First-principles data

Formula	Space group	System	Functional	Result
Ta3O2	P4/mmm	(221) surface	DFT-r2SCAN	electron work function 3.62 eV
Y3WO7	Cmcm	-	r²SCAN+U	cell volume per atom 13.1 Å^3/atom